Simulation summary

* Rb3La2YSe6 (space group C2/m): r²SCAN+rVV10 electrons per atom (filled shells, Se 4p) 4.9, band centre from the valence band top (filled shells, Se 4p) -1.16 eV
* KLi2PbF8 (space group P-1): DFT-r2SCAN electrons per atom (filled shells, K 3p) 6.0, band centre from the valence band top (filled shells, K 3p) -9.32 eV, electrons per atom (filled shells, Pb 6s) 0.8, band centre from the valence band top (filled shells, Pb 6s) -6.44 eV, electrons per atom (filled shells, Pb 6p) 0.7, band centre from the valence band top (filled shells, Pb 6p) -3.28 eV
* monoclinic Ba2CN2BrCl (space group Cm, #8): r²SCAN+rVV10 electrons per atom (filled shells, Ba 5p) 6.0, band centre from the valence band top (filled shells, Ba 5p) -11.36 eV, electrons per atom (filled shells, C 2p) 2.0, band centre from the valence band top (filled shells, C 2p) -4.06 eV, electrons per atom (filled shells, N 2p) 4.2, band centre from the valence band top (filled shells, N 2p) -2.30 eV
* trigonal RhCoBiO6 (space group P312, #149): r²SCAN+U electrons per atom (filled shells, Bi 6s) 1.5, band centre from the Fermi level (filled shells, Bi 6s) -9.06 eV, electrons per atom (filled shells, Bi 6p) 1.1, band centre from the Fermi level (filled shells, Bi 6p) -5.03 eV, electrons per atom (filled shells, Co 3d) 7.1, band centre from the Fermi level (filled shells, Co 3d) -2.79 eV
* hexagonal AlTi5Sb3 (space group P6_3/mcm, #193): DFT-r2SCAN electrons per atom (filled shells, Sb 5p) 3.6, band centre from the Fermi level (filled shells, Sb 5p) -4.07 eV
* triclinic Sr2NpO6H (space group P1, #1): DFT-r2SCAN electrons per atom (filled shells, H 1s) 0.3, band centre from the valence band top (filled shells, H 1s) -5.70 eV
* orthorhombic Al2InSc8 (space group Immm, #71): DFT-r2SCAN electrons per atom (filled shells, Al 3p) 2.9, band centre from the Fermi level (filled shells, Al 3p) -1.88 eV
* monoclinic SnGa6In5 (space group C2/m, #12): DFT-r2SCAN electrons per atom (filled shells, Ga 4p) 1.8, band centre from the Fermi level (filled shells, Ga 4p) -3.71 eV, electrons per atom (filled shells, Sn 5s) 1.5, band centre from the Fermi level (filled shells, Sn 5s) -6.49 eV, electrons per atom (filled shells, Sn 5p) 2.2, band centre from the Fermi level (filled shells, Sn 5p) -3.54 eV
* CaAlCmO4 (space group I4mm): DFT-r2SCAN electrons per atom (filled shells, Al 3p) 0.7, band centre from the valence band top (filled shells, Al 3p) -4.39 eV, electrons per atom (filled shells, Cm 6d) 1.2, band centre from the valence band top (filled shells, Cm 6d) -2.97 eV, electrons per atom (filled shells, Cm 5f) 7.1, band centre from the valence band top (filled shells, Cm 5f) -0.95 eV
* orthorhombic Pt3Ni7 (space group Pmm2, #25): DFT-r2SCAN electrons per atom (filled shells, Ni 3d) 8.8, band centre from the Fermi level (filled shells, Ni 3d) -2.25 eV, electrons per atom (filled shells, Pt 5d) 9.0, band centre from the Fermi level (filled shells, Pt 5d) -3.70 eV
* monoclinic MnPb4Sb3O13 (space group Cm, #8): r²SCAN+U electrons per atom (filled shells, Pb 6s) 1.8, band centre from the valence band top (filled shells, Pb 6s) -6.24 eV, electrons per atom (filled shells, Pb 6p) 1.0, band centre from the valence band top (filled shells, Pb 6p) -3.86 eV, electrons per atom (filled shells, Mn 3d) 4.9, band centre from the valence band top (filled shells, Mn 3d) -3.64 eV
* tetragonal BiEu2Ba2AsO (space group I4mm, #107): r²SCAN+rVV10 electrons per atom (filled shells, As 4p) 4.4, band centre from the Fermi level (filled shells, As 4p) -2.31 eV, electrons per atom (filled shells, O 2p) 4.9, band centre from the Fermi level (filled shells, O 2p) -4.45 eV
* rhombohedral AgPd3Sb8 (space group R-3, #148): DFT-r2SCAN electrons per atom (filled shells, Pd 4d) 9.2, band centre from the Fermi level (filled shells, Pd 4d) -3.90 eV, electrons per atom (filled shells, Ag 4d) 9.7, band centre from the Fermi level (filled shells, Ag 4d) -5.57 eV, electrons per atom (filled shells, Sb 5s) 1.7, band centre from the Fermi level (filled shells, Sb 5s) -9.32 eV
* tetragonal AgIrY2 (space group P4/mmm, #123): DFT-r2SCAN electrons per atom (filled shells, Y 4d) 2.1, band centre from the Fermi level (filled shells, Y 4d) -2.50 eV, electrons per atom (filled shells, Ir 5d) 8.1, band centre from the Fermi level (filled shells, Ir 5d) -2.62 eV, electrons per atom (filled shells, Ag 4d) 9.7, band centre from the Fermi level (filled shells, Ag 4d) -5.27 eV
* triclinic C7H7NO6Sr (space group P-1, #2): r²SCAN+rVV10 electrons per atom (filled shells, C 2p) 2.5, band centre from the valence band top (filled shells, C 2p) -4.80 eV, electrons per atom (filled shells, O 2p) 4.9, band centre from the valence band top (filled shells, O 2p) -2.85 eV, electrons per atom (filled shells, N 2p) 3.7, band centre from the valence band top (filled shells, N 2p) -3.26 eV
* tetragonal Zn3Ba2Sb2O2 (space group I4/mmm, #139): DFT-r2SCAN electrons per atom (filled shells, Ba 5p) 5.9, band centre from the Fermi level (filled shells, Ba 5p) -13.18 eV, electrons per atom (filled shells, Zn 3d) 10, band centre from the Fermi level (filled shells, Zn 3d) -7.60 eV, electrons per atom (filled shells, Sb 5s) 1.8, band centre from the Fermi level (filled shells, Sb 5s) -9.47 eV
* K2W2O7 (space group P21/c): DFT-r2SCAN electrons per atom (filled shells, K 3p) 6.0, band centre from the valence band top (filled shells, K 3p) -11.51 eV, electrons per atom (filled shells, W 5d) 3.1, band centre from the valence band top (filled shells, W 5d) -4.18 eV, electrons per atom (filled shells, O 2p) 4.9, band centre from the valence band top (filled shells, O 2p) -2.40 eV
* cubic Fe7Zr4Ge6 (space group Im-3m, #229): DFT-r2SCAN electrons per atom (filled shells, Ge 4p) 3.1, band centre from the Fermi level (filled shells, Ge 4p) -3.54 eV
* orthorhombic PtPdZr4 (space group Cmmm, #65): DFT-r2SCAN electrons per atom (filled shells, Zr 4d) 3.0, band centre from the Fermi level (filled shells, Zr 4d) -1.86 eV, electrons per atom (filled shells, Pd 4d) 9.2, band centre from the Fermi level (filled shells, Pd 4d) -3.76 eV, electrons per atom (filled shells, Pt 5d) 8.9, band centre from the Fermi level (filled shells, Pt 5d) -4.11 eV
* hexagonal InHfPt2 (space group P6_3/mmc, #194): DFT-r2SCAN electrons per atom (filled shells, Pt 5d) 8.9, band centre from the Fermi level (filled shells, Pt 5d) -3.68 eV, electrons per atom (filled shells, Hf 5d) 2.8, band centre from the Fermi level (filled shells, Hf 5d) -2.87 eV, electrons per atom (filled shells, In 5s) 1.1, band centre from the Fermi level (filled shells, In 5s) -6.63 eV
* orthorhombic InFr3P2 (space group Ibam, #72): r²SCAN+rVV10 electrons per atom (filled shells, In 5s) 1.1, band centre from the valence band top (filled shells, In 5s) -5.33 eV, electrons per atom (filled shells, In 5p) 1.8, electrons per atom (filled shells, P 3p) 4.3, band centre from the valence band top (filled shells, P 3p) -1.12 eV
* SbICl6 (space group P-1): r²SCAN+rVV10 electrons per atom (filled shells, Sb 5s) 1.3, band centre from the valence band top (filled shells, Sb 5s) -10.69 eV, electrons per atom (filled shells, Sb 5p) 2.2, electrons per atom (filled shells, I 5p) 4.7, band centre from the valence band top (filled shells, I 5p) -1.05 eV, electrons per atom (filled shells, Cl 3p) 5.3
* orthorhombic CrBeKTe3 (space group Cmcm, #63): r²SCAN+rVV10 electrons per atom (filled shells, Te 5p) 4.5, band centre from the Fermi level (filled shells, Te 5p) -2.57 eV
* C4H12Br4CuN2 (space group C2/c): r²SCAN+rVV10 electrons per atom (filled shells, N 2p) 3.3, band centre from the valence band top (filled shells, N 2p) -8.03 eV, electrons per atom (filled shells, H 1s) 0.6, band centre from the valence band top (filled shells, H 1s) -6.27 eV, electrons per atom (filled shells, Cu 3d) 9.4, band centre from the valence band top (filled shells, Cu 3d) -1.96 eV